Calculations on substitutional defect Au_S in an unsupported 1T-SnS2 sheet one monolayer thick with HSE06 hybrid DFT (remark: depends on the cell's size; not checked against measurements) yield a formation energy when neutral (from fcc Au and α-S) of 2.41 eV.
Calculations on Mo-site Co paired with a neighbouring S vacancy in free-standing ML 2H-MoS2 with r²SCAN+rVV10 (remark: a lower bound, as the guest's own compounds aren't counted; not checked against measurements) yield a formation energy when neutral (Mo-rich, with Co from hcp Co) of 3.86 eV and a formation energy when neutral (S-rich, with Co from hcp Co) of 2.47 eV.